With MACE-MPA-0+D3(BJ) (machine-learned potential), we obtain for SrBaZr2O6 (Pmm2, no. 25) a formation energy per atom of -3.45 eV atom⁻¹. Calculations on FeCoPt2 (Fm-3m, no. 225) with DFT-PBEsol (remark: not the ground state) yield a formation energy per atom of 0.04 eV atom⁻¹.